Task: estimate the r2SCAN molecular dynamics result for a recoiling C atom in SiC in F-43m (bonded to 4 Si, 184-atom cell at 0 K, kicked along [-0.2 -1 -0.57], 29° from pointing at a bonded neighbour, on a line that passes 0.9 Å from the Si atom 1.6 Å ahead) (remark: not checked against measurements; the damage lies in a narrow window, as a stronger kick left none; from the kinematics of one head-on collision with a free atom).
Answer: minimum H ion energy to give the threshold recoil (for any lasting damage) 120 eV, minimum He ion energy to give the threshold recoil (for any lasting damage) 45.6 eV, minimum B ion energy to give the threshold recoil (for any lasting damage) 34.3 eV, minimum F ion energy to give the threshold recoil (for any lasting damage) 36.0 eV, minimum Ar ion energy to give the threshold recoil (for any lasting damage) 48.1 eV and minimum As ion energy to give the threshold recoil (for any lasting damage) 71.8 eV

Task: estimate the r2SCAN molecular dynamics result for the W primary knock-on atom (PKA) in WS2 (2H, bonded to 6 S, 150-atom periodic cell, 0 K, lattice optimised with r2SCAN+rVV10, four-index PKA direction [-0.32 1 -0.68 -0.47], 16° from the closest bond, path 0.7 Å from the S atom lying 2.3 Å ahead) (remark: not checked against measurements; from the kinematics of one head-on collision with a free atom).
Answer: minimum H ion energy to give the threshold recoil (for any lasting damage) 830 eV, minimum He ion energy to give the threshold recoil (for any lasting damage) 216 eV, minimum B ion energy to give the threshold recoil (for any lasting damage) 85.8 eV, minimum F ion energy to give the threshold recoil (for any lasting damage) 53.0 eV, minimum Ar ion energy to give the threshold recoil (for any lasting damage) 30.7 eV and minimum As ion energy to give the threshold recoil (for any lasting damage) 21.9 eV

Q: What does r2SCAN molecular dynamics give for the N primary knock-on atom (PKA) in BN in F-43m, No. 216 (primary knock-on atom with 4 bonds to B, initial velocity along [0.32 -0.48 1], 26° from head-on with a bonded neighbor, aimed 0.6 Å wide of the N atom 4.4 Å ahead, 184-atom system at 0 K) (remark: not checked against measurements; from the kinematics of one head-on collision with a free atom)?
A: The minimum H ion energy to give the threshold recoil (for any lasting damage) is 215 eV, the minimum He ion energy to give the threshold recoil (for any lasting damage) is 77.8 eV, the minimum B ion energy to give the threshold recoil (for any lasting damage) is 54.7 eV, the minimum F ion energy to give the threshold recoil (for any lasting damage) is 55.1 eV, the minimum Ar ion energy to give the threshold recoil (for any lasting damage) is 70.0 eV and the minimum As ion energy to give the threshold recoil (for any lasting damage) is 101 eV.